1. N substituting for O together with added F near the amorphous SiO2/amorphous InGaZnO4 interface (structural model 2), 1.5 Å deep in a-InGaZnO4, measured from interface 1: r²SCAN (remark: one site in one model; the glass itself may hold the carrier; includes a wider rearrangement of the stack; the same calculation in HSE06 missed its lab check) (+2/0) charge transition level above the a-InGaZnO4 VBM 0.82 eV
2. V_O defect in the interface region of a-Al2O3 on a-InGaZnO4, 1.4 Å from interface 2 in a-Al2O3, coordinated by 3 Al: TASK (remark: one site in one model; one charge is only metastable; a nearby site is lower; a lower state of another sort isn't counted; not converged with the cell's size; a lower structure may be missing; the same calculation in HSE06 missed its lab check) (+2/+1) charge transition level above the a-InGaZnO4 VBM 3.84 eV, (+2/0) charge transition level above the a-InGaZnO4 VBM 2.77 eV